Q: What does r2SCAN shifted to the HSE06 gap give for BiCd2O2(PO4) [Cmc21]?
A: The threshold energy for direct absorption of 1 per micrometer is 4.21 eV, the theoretical absorption edge offset above E$_g$ is 0.03 eV, the threshold energy for direct absorption of 10 per micrometer is 5.31 eV, the α$_{direct}$ at λ = 589 nm is 0.00 per μm and the ideal solar cell efficiency for a 0.5 μm thick absorber with direct absorption only is 0.0 %.

Q: What does r2SCAN+rVV10 give for C$_{12}$H$_8$CuN$_5$S$_2$ [P$\bar{1}$]?
A: The EFG tensor eigenvalue V$_{zz}$ for Cu is 6.92 ×10²¹ V/m², the asymmetry parameter η of the Cu EFG tensor is 0.56, the size of the Cu NMR quadrupolar coupling C$_Q$ is 36.8 MHz and the maximum copper nuclear quadrupole resonance (NQR) frequency is 19.3 MHz.